compound	system	theory	ground-state Bader charge of P [e]	Bader charge of P with the core hole (hole charge included) [e]
InP(110) (clean surface)	surface P atom (bonded to 3 In, and to C of the adsorbate; 0.2 Å below the adsorbate-free surface's top heavy atom) beside intact adsorbed hexafluoroacetylacetone (enol), coverage 0.68 per nm²	r2SCAN on r2SCAN+rVV10 geometries	-0.40	-0.60